First-principles data

| formula | system | method | remark | result |
|---|---|---|---|---|
| LaAlO3 (amorphous) | reaction La-O + CH3OH → La-OCH3 + H-O of one molecule with one La-O bond, reaction at one typical 2.33 Å bond, where the attacked La has 7 O ligands and the departing O binds 1 Al and 2 La at 98° and 131° to that bond | rev-vdW-DF2 on r²SCAN+rVV10 geometries | barely checked against measurements; a learned potential made the glass; other bonds change too; probably about 0.2 eV too low, to judge by coupled cluster on molecules; the search is unsure in glasses with a metal; the attacked bond doesn't fully break; includes a lasting rearrangement of the glass; a higher saddle may lie on the way | energy of the transition state with respect to the separated reactants (free molecule and glass) 1.91 eV |
| amorphous SiO2 with one OH group to six Si (modelled as Si36O75H6) | reaction Si-O + HBr → Si-Br + H-O of one molecule with one Si-O bond, at one 1.59 Å bond picked as typical, with the attacked Si bonded to 4 O, and the leaving O to 2 Si at an angle of 172° to the bond | rev-vdW-DF2 on r²SCAN+rVV10 geometries | barely checked against measurements; the glass is a bond-switching model; probably about 0.2 eV too low, to judge by coupled cluster on molecules; the attacked bond doesn't fully break | energy of the transition state with respect to the separated reactants (free molecule and glass) 1.55 eV; activation energy Ea from the lowest-energy pre-reaction state at the bond 0.96 eV |
| Si28B6P4O75 model of BPSG with three B and two P for every 14 Si | reaction Si-O + HBr → Si-Br + H-O of one molecule with one Si-O bond, scission of a representative 1.62 Å bond, with 4 O around the attacked silicon and 2 Si subtending 142° at the leaving oxygen | r²SCAN on r²SCAN+rVV10 geometries | barely checked against measurements; the glass is a bond-switching model; probably about 0.2 eV too low, to judge by coupled cluster on molecules; the attacked bond doesn't fully break | energy of the transition state with respect to the separated reactants (free molecule and glass) 1.97 eV; activation energy Ea from the lowest-energy pre-reaction state at the bond 2.20 eV |
| Si(100) 2×1 with both atoms of every dimer bearing one H | etch step (*Si)2SiBr2 + Br(g) → (*Si)SiBr3 + *Si• (Br• breaking the Si-Si back bond; once the site has reacted with 1 HBr), 1.18 nm² surface cell | r²SCAN+rVV10 | this method missed its lab check on barriers; a barrierless path may exist; a structure isn't fully relaxed; its electronic state is in doubt; semilocal DFT tends to lower or remove radicals' barriers; the path was followed in a higher electronic state; without the halogen atom's spin-orbit coupling | saddle-point energy relative to the separated reactants -1.07 eV |
| ZnSnO3 (amorphous) | reaction Zn-O + H2O → Zn-OH + H-O of one molecule with one Zn-O bond, avg. over 3 typical bond sites | rev-vdW-DF2 on r²SCAN+rVV10 geometries | barely checked against measurements; a learned potential made the glass; probably about 0.2 eV too low, to judge by coupled cluster on molecules; the search is unsure in glasses with a metal; a higher saddle may lie on the way; at some sites the energy may include a settling of the glass; at some sites the H passes by way of another atom | energy of the transition state with respect to the separated reactants (free molecule and glass) 1.55 eV |
| porous OSG (SiCOH) with CH3/Si = 2/3 (Si27C18O45H54 cell) | reaction Si-CH3 + H2S → Si-SH + CH4 of one molecule with one Si-CH3 bond, attack on Si bonded to 3 O and 1 C, cleaving one 1.84 Å bond to C that carries 3 H and 1 Si, at 111°, 111° and 111° to that bond, site chosen for low TS energy | r²SCAN on r²SCAN+rVV10 geometries | barely checked against measurements; the glass is a bond-switching model; probably about 0.2 eV too low, to judge by coupled cluster on molecules | energy of the transition state with respect to the separated reactants (free molecule and glass) 2.30 eV; activation energy Ea from the lowest-energy pre-reaction state at the bond 2.51 eV |
| hydrogenated amorphous silicon carbon nitride (SiCN:H) with 21 at.% H (model composition Si46N32C26H28) | reaction Si-H + H2 → Si-H + H2 of one molecule with one Si-H bond, attack at Si bearing 1 H and 3 N, leaving H attached to 1 Si, one 1.46 Å bond chosen as representative | PBE0-D3(BJ) on r²SCAN+rVV10 geometries | barely checked against measurements; the glass is a bond-switching model; other bonds change too; this glass's gap and easiest reactions may be those of defects; probably about 0.2 eV too low, to judge by coupled cluster on molecules | energy of the transition state with respect to the separated reactants (free molecule and glass) 2.45 eV; activation energy Ea from the lowest-energy pre-reaction state at the bond 2.41 eV |
| La2Si2O7 (amorphous) | reaction Si-O + HF → Si-F + H-O of one molecule with one Si-O bond, breaking one 1.64 Å bond picked to give a low-energy product, where the target Si has 4 bonds to O and the outgoing O has 1 to Si and 2 to La, the breaking one meeting the others at 96° and 108° | r²SCAN+rVV10 | barely checked against measurements; a learned potential made the glass; other bonds change too; probably about 0.2 eV too low, to judge by coupled cluster on molecules; the search is unsure in glasses with a metal; the highest of 2 saddles; a higher saddle may lie on the way | energy of the transition state with respect to the separated reactants (free molecule and glass) 0.21 eV |